DFT results

PBEsol gives ZrZn3 in Pm-3m a density of 7.44 g/cm³, an energy above competing phases of 39 meV/atom and a states at Fermi level of 0.66 per eV per atom. r2SCAN gives V2IrO6 in P21/c a volume of 10.1 Å³/atom. r2SCAN+rVV10 gives PbS2 in C2/c a volume of 25.2 Å³/atom. r2SCAN gives ScHf2Pt3SnGeBi in Imm2 a volume of 21.1 Å³/atom. PBEsol with the coupling to phonons gives TiNb4 in I4/m a Sommerfeld coefficient γ of 48.23 mJ/(mol K²). r2SCAN+rVV10 predicts that MgSi2B2 in P-3m1 has a shear modulus of 52 GPa and a Young's modulus of 133 GPa. r2SCAN+rVV10 gives InGaTeSe in R3m (temperature: 300) a lattice thermal conductivity along c at 300 K by the Boltzmann equation in r2SCAN of 1.46 W/(m K). r2SCAN with the gap of HSE06, with independent particles gives Sr5Ge2N6 in C2/c a film's extinction coefficient k at 193 nm of 1.16 and a film's refractive index n at 193 nm of 2.32. HSE06 predicts that osarsite (OsAsS) in P21/c has a computed least direct gap of 2.17 eV and a computed band gap with spin-orbit coupling of 1.74 eV. Measurements on it find an optical gap of 1.3 eV (298 K, approximate value, diffuse reflectance). Boltzmann equation in PET-MAD, on a structure that the potential relaxed and DFT didn't predicts that CuBi2O4 in P4/ncc (temperature: 300) has a mean lattice thermal conductivity at 300 K by the Boltzmann equation in a learned potential of 3.61 W/(m K), a lattice thermal conductivity in its best direction at 300 K by the Boltzmann equation in a learned potential of 3.93 W/(m K), a lattice thermal conductivity in its worst direction at 300 K by the Boltzmann equation in a learned potential of 3.45 W/(m K), a ratio of the best direction's lattice thermal conductivity to the worst's at 300 K by the Boltzmann equation in a learned potential of 1.14, a mean lattice thermal conductivity with one isotope of each element at 300 K by the Boltzmann equation in a learned potential of 3.61 W/(m K) and a mean width of the phonons, as a share of their frequency, at 300 K by the Boltzmann equation in a learned potential of 3.20 %. r2SCAN gives Nb3ScO6 in P6322 (species: O2) an energy given off on taking up O2 of 7.47 eV per molecule and a mass that the first step takes up as O2 of 7.6 %. HSE06 gives CuPd3O4 in Pmna a largest atomic moment of 0.72 μB, a magnetisation of 0.00 T and a lead of parallel spins over the best other order of -16 meV per magnetic atom.